Nd₂Ir₂O₇ pyrochlore (+4.5% (001) biaxial strain, out-of-plane dimension fixed) was studied in SevenNet-l3i5 (machine-learned potential), where its energy relative to the unstrained cell equals 63.96 meV/atom and its mean in-plane stress, positive in tension equals 16.24 GPa.

H2CdO2 [P-3m1] (+1% biaxial strain in the (0001) plane) was studied in MACE-MPA-0+D3(BJ) (machine-learned potential), where its energy relative to the unstrained cell equals 0.900 meV/atom and its mean in-plane stress, positive in tension equals 1.420 GPa.

Ti3AlN [Pm-3m] (+3% uniaxial strain along [110]) was studied in DFT-PBE, where its energy relative to the unstrained cell equals 3.165 meV/atom and its uniaxial stress, positive in tension equals 2.781 GPa.

Within SevenNet-l3i5 (machine-learned potential), CoNi4Si10 [I4/mmm] (-3% uniaxial strain along [100]) is found to have an energy relative to the unstrained cell of 2.478 meV/atom and a uniaxial stress, positive in tension of -1.908 GPa.

MoW₃ [Fm3̄m] (+2% (001) biaxial strain, out-of-plane dimension fixed) was studied in DFT-PBEsol, where its energy relative to the unstrained cell equals 25.04 meV/atom and its mean in-plane stress, positive in tension equals 13.34 GPa.

Within MACE-MPA-0 (machine-learned potential), wurtzite MgTe [P6₃mc] (+0.8% [0001] uniaxial strain) is found to have an energy relative to the unstrained cell of 0.352 meV/atom and a uniaxial stress, positive in tension of 0.411 GPa.

Within PET-OMat-S (machine-learned potential), MgZn₃O₄ [P3m1] (biaxially strained by -1.2% in the (112̄0) plane) is found to have an energy relative to the unstrained cell of 1.968 meV/atom and a mean in-plane stress, positive in tension of -2.070 GPa.

Within RPBE, cubic BaZrO3 [Pm-3m] (+2% uniaxial strain along [111]) is found to have an energy relative to the unstrained cell of 3.771 meV/atom and a uniaxial stress, positive in tension of 4.017 GPa.

Within PET-OMat-S (machine-learned potential), kappa-Fe₃AlC [Pm3̄m] (+1.5% [001] uniaxial strain, lateral dimensions fixed) is found to have an energy relative to the unstrained cell of 3.106 meV/atom and a uniaxial stress, positive in tension of 6.209 GPa.

Within DFT-PBEsol, Cs₂Sn₂Cl₃Br₃ [P4mm] (biaxially strained by +1.6% in the (110) plane) (remark: doubtful) is found to have an energy relative to the unstrained cell of 1.469 meV/atom.

Ti₂NbN₃ [Immm] (biaxially strained by +0.75% in the (001) plane) was studied in SevenNet-l3i5 (machine-learned potential), where its energy relative to the unstrained cell equals 1.620 meV/atom and its mean in-plane stress, positive in tension equals 3.418 GPa.

Within DFT-PBE, PbCdTe2 [C2/m] (-1% biaxial strain in the (001) plane) is found to have an energy relative to the unstrained cell of 1.587 meV/atom and a mean in-plane stress, positive in tension of -0.754 GPa.

Within DFT-PBEsol, Sn₂Ge₃Se₂Te₃ [Cm] (+3% (001) biaxial strain, out-of-plane dimension fixed) is found to have an energy relative to the unstrained cell of 14.77 meV/atom and a mean in-plane stress, positive in tension of 2.757 GPa.

Within DFT-PBE, HfO2 [P42/nmc] (+1.5% uniaxial strain along [100]) is found to have an energy relative to the unstrained cell of 1.594 meV/atom and a uniaxial stress, positive in tension of 2.999 GPa.

Within MACE-MPA-0 (machine-learned potential), GeSiO₄ [P2₁] (biaxially strained by +0.8% in the (001) plane) is found to have an energy relative to the unstrained cell of 0.320 meV/atom and a mean in-plane stress, positive in tension of 0.396 GPa.

Within EAM (force field), Fe₅Co₄Pd [P4/m] (-2.4% [110] uniaxial strain, lateral dimensions fixed) is found to have an energy relative to the unstrained cell of 5.696 meV/atom and a uniaxial stress, positive in tension of -6.668 GPa.